Simulation summary

| formula | space group | system | method | configurational energy relative to the ordered R3 structure containing 25% unlike pairs [meV/atom] |
|---|---|---|---|---|
| rhombohedral ScInGa2O6 | R3 | 75% unlike-species pairs, R3 ordering | PBEsol | 15.37 |
| rhombohedral InGaAl2O6 | R3 | 88% unlike-species pairs, R3 ordering | PBEsol | 11.79 |